Computed values

Within HSE06, triclinic CaGeO₅Zr (P1̄, no. 2) is found to have a calculated band gap of 5.69 eV.

orthorhombic AuInTe₂ (Ibam, no. 72) (bands: hse06, direction: fastest, kelvin: 300, field: 100, length: 50, height: 0.3) was studied in ensemble Monte Carlo (on r2SCAN's valleys corrected by HSE06, with an input set by hand) (remark: with an input chosen by hand, with imaginary phonons left out), where its maximum drift velocity of electrons equals 0.69 10⁷ cm/s, its field at which electrons reach 90% of their maximum velocity equals 8.3 kV/cm and its electron mobility along the field by Monte Carlo equals 950 cm²/(V s).

Within r2SCAN, rhombohedral GdLiTe₂ (R3̄m, no. 166) (remark: the magnetic order is undecided) is found to have a net magnetic moment of 1.75 μB/atom.

monoclinic Ca₂NiO₆W (P2₁/c, no. 14) was studied in r2SCAN+U, with HSE06's ε∞, where its highest vibration at Γ, with the longitudinal shift equals 829 cm⁻¹.

Within G₀W₀@PBEsol, tetragonal Ag₂Au₃ (P4/m, no. 83) (start: PBEsol) is found to have a lifetime of electrons at 2 eV by G0W0 from PBEsol of 16.4 fs, an inelastic mean free path of electrons at 2 eV by G0W0 from PBEsol of 22.7 nm and an inelastic mean free path of electrons at 5 eV by G0W0 from PBEsol of 4.08 nm.

tetragonal BaNb₅O₈ (P4/m, no. 83) was studied in r2SCAN, where its London penetration depth without defects in r2SCAN, with any correction for spin-orbit coupling equals 100 nm, its coherence length without defects in r2SCAN, with any correction for spin-orbit coupling equals 1483 nm, its product of λ and the phonons' mean square energy in r2SCAN, with any correction for spin-orbit coupling equals 385 meV² and its logarithmic mean energy of the phonons that couple in r2SCAN, with any correction for spin-orbit coupling equals 23.7 meV.

Within r2SCANh, Na2OsO4 (P-62m) is found to have an electronic permittivity of 4.05, a lowest optical vibration at Γ of -138 cm⁻¹ and a highest vibration at Γ, with the longitudinal shift of 888 cm⁻¹.

monoclinic CaCrLaO₆V (Pc, no. 7) was studied in r2SCAN+U, where its calculated band gap equals 1.20 eV.

Within r2SCAN, AgTeO3 (P21/m) is found to have a density of 6.83 g/cm³, an energy above competing phases of -7 meV/atom and a cohesive energy of 3.53 eV/atom.

Within r2SCAN, a (111) slab of orthorhombic GdPd (Cmcm, no. 63) is found to have a work function of 3.30 eV.

The (332) surface of V2B (I4/m) was studied in r2SCAN, where its work function equals 4.45 eV.

monoclinic AsSbSe₃ (P2₁/c, no. 14) was studied in r2SCANh, where its volume equals 30.0 Å³/atom.